First-principles data

* Ga2InN3 [#119]: HSE calculated minimum direct band gap 1.808 eV
* sodium aluminum molybdate [#164]: mBEEF mh* (harmonic average over directions) 2.650 mₑ
* LaAu2Zn2B [P4/mmm], on the lattice of LaRh2Zn2B: HSE calculated Eg 0.00 eV
* CdCu2Sr [#166]: r²SCAN ρ0λ within the basal plane 10.08 10⁻¹⁶ Ω m²
* Ti3Al5 [P4/mmm]: BEEF-vdW heat of formation -0.30 eV atom⁻¹
* CoCu2In2 [#156], at a pressure of 8 GPa: HSE12s (remark: doubtful: the run may have ended in a false, metastable or unconverged electronic or spin state) density of states N(E) averaged over approximately EF ± 0.2 eV 0.353 states/eV per atom, spin polarization near the Fermi level -48.83 %, maximum site-projected spin moment 2.428 μB
* beryllium monosulfide [#129]: DD-r²SCANH calculated Eg 5.29 eV; vs measured: BeS (F-43m): band gap = 5.5 eV
* TiNi6In [P4/mmm]: PET-OMat-S (machine-learned potential) B0 170 GPa